Simulation summary

Ni9Hf2Mg (P4/mmm, no. 123), Ti on the Hf site, 1/8 substitution
functional: DFT (PBEsol)
a-axis length: 3.651 angstrom
c-axis length: 10.87 angstrom
⟨d_NN⟩ (dopant site, 12-fold coordination): 2.537 angstrom
relative variation of the volume per atom: -0.788 %

CrScO4 (I4_1/amd, no. 141)
functional: r2SCAN meta-GGA
a-axis length: 6.768 angstrom
c-axis length: 6.069 angstrom

Li2PdI6, sheet
functional: r2SCAN meta-GGA
a-axis length: 7.125 angstrom
thickness between the outermost atoms: 3.180 angstrom

Sc4SiAsS2 (P2/m, no. 10)
functional: r2SCAN meta-GGA
a-axis length: 6.562 angstrom
b: 3.774 angstrom
c-axis length: 6.581 angstrom

ordered Ga0.625Al0.375Sb (Cm, no. 8)
functional: r2SCAN meta-GGA
a-axis length: 7.529 angstrom
b: 4.348 angstrom
c-axis length: 28.51 angstrom

Mn2WSi (P4/mmm, no. 123), Al on the Si site, 1/8 substitution
functional: r2SCAN meta-GGA
a-axis length: 4.036 angstrom
c-axis length: 2.951 angstrom
⟨d_NN⟩ (dopant site, 8-fold coordination): 2.533 angstrom
relative variation of the volume per atom: 0.607 %

Hf3N4 (Pnma, no. 62)
functional: HSE06 hybrid DFT
a-axis length: 9.771 angstrom
b: 3.238 angstrom
c-axis length: 10.69 angstrom
volumetric mass density: 11.61 g/cm^3
mean distance to the closest neighbouring atom: 2.113 angstrom
average distance d_avg from Hf to the 6 nearest atoms: 2.223 angstrom
expt.: Hf3N4 (cubic (c-Hf3N4), I-43d): density 13.06 g/cm³

RuSn2 (I4/mcm), Os substituting for Ru, 25% Os
functional: r2SCAN meta-GGA
a-axis length: 6.392 angstrom
c-axis length: 5.761 angstrom
⟨d_NN⟩ (dopant site, 10-fold coordination): 2.814 angstrom
relative variation of the volume per atom: 0.255 %

chalcopyrite InAgTe2, Fe on the In site, 1/10 substitution
functional: HSE06 hybrid DFT
a-axis length: 6.511 angstrom
c-axis length: 12.76 angstrom
⟨d_NN⟩ (dopant site, 4-fold coordination): 2.629 angstrom
relative variation of the volume per atom: -1.194 %

ordered Ge0.5Si0.5O2 (Pc, no. 7)
functional: r2SCAN meta-GGA
a-axis length: 5.104 angstrom
b: 7.051 angstrom
c-axis length: 5.143 angstrom

WFeBa2O6 double perovskite (Fm-3m, no. 225), Ag on the Fe site, 1/4 substitution
functional: r2SCAN meta-GGA
a-axis length: 8.183 angstrom
⟨d_NN⟩ (dopant site, 6-fold coordination): 2.245 angstrom
relative variation of the volume per atom: 3.365 %

Cu2GeSSe2 (Cm, no. 8), Sb on the Ge site, 1/5 substitution
functional: r2SCAN meta-GGA
a-axis length: 6.727 angstrom
b: 11.56 angstrom
c-axis length: 3.975 angstrom
⟨d_NN⟩ (dopant site, 4-fold coordination): 2.655 angstrom
relative variation of the volume per atom: 1.651 %

Pt2MoSi3 (Pmc2_1, no. 26), Pd on the Pt site (10-fold site), 1/8 substitution
functional: r2SCAN meta-GGA
a-axis length: 3.475 angstrom
b: 9.215 angstrom
c-axis length: 5.505 angstrom
⟨d_NN⟩ (dopant site, 10-fold coordination): 2.670 angstrom
relative variation of the volume per atom: -0.165 %

Y2In3Al3N8 (P-4)
functional: r2SCAN meta-GGA
a-axis length: 4.838 angstrom
c-axis length: 9.558 angstrom

Al3Ga2InAs6 (R3, no. 146), P on the As site (site 2 of 4), 1/24 substitution
functional: r2SCAN meta-GGA
a-axis length: 7.005 angstrom
c-axis length: 19.96 angstrom
⟨d_NN⟩ (dopant site, 4-fold coordination): 2.430 angstrom
relative variation of the volume per atom: -0.441 %

MgPt2Ga (P63/mmc)
functional: r2SCAN meta-GGA
a-axis length: 4.242 angstrom
c-axis length: 8.522 angstrom
volumetric mass density: 12.11 g/cm^3
mean distance to the closest neighbouring atom: 2.623 angstrom
minimum nearest-neighbour distance: 2.559 angstrom

Pb6SnPTe6 (P1), close pair
functional: r2SCAN meta-GGA
a-axis length: 10.20 angstrom
b: 10.34 angstrom
c-axis length: 10.47 angstrom
d_min(P–P): 4.333 angstrom

AlAu4ScMg2 (R-3m, no. 166)
functional: r2SCAN meta-GGA
a-axis length: 4.596 angstrom
c-axis length: 23.03 angstrom

La2IrAu3Al4 (C222)
functional: r2SCAN meta-GGA
a-axis length: 6.192 angstrom
b: 6.239 angstrom
c-axis length: 10.47 angstrom

Mn3Rb2S4 (Ibam, no. 72)
functional: r2SCAN meta-GGA
remark: not the ground state
a-axis length: 6.023 angstrom
b: 11.31 angstrom
c-axis length: 13.76 angstrom

Ni2TaMg (P4/mmm, no. 123), Zr on the Ta site, 1/8 substitution
functional: r2SCAN meta-GGA
a-axis length: 3.091 angstrom
c-axis length: 6.253 angstrom
⟨d_NN⟩ (dopant site, 8-fold coordination): 2.630 angstrom
relative variation of the volume per atom: 0.899 %

Nb3Au (Pm-3n), La substituting for Nb, 16.7% La
functional: r2SCAN meta-GGA
a-axis length: 5.385 angstrom
⟨d_NN⟩ (dopant site, 14-fold coordination): 3.171 angstrom
relative variation of the volume per atom: 10.02 %

ZrLa7 (Fm-3m, no. 225), Ca on the La site (next to 12 La), 1/28 substitution
functional: r2SCAN meta-GGA
a-axis length: 10.33 angstrom
⟨d_NN⟩ (dopant site, 12-fold coordination): 3.723 angstrom
relative variation of the volume per atom: 0.344 %

GaCoIrSc (F-43m, no. 216), La on the Sc site, 1/8 substitution
functional: r2SCAN meta-GGA
a-axis length: 6.151 angstrom
⟨d_NN⟩ (dopant site, 8-fold coordination): 2.769 angstrom
relative variation of the volume per atom: 3.060 %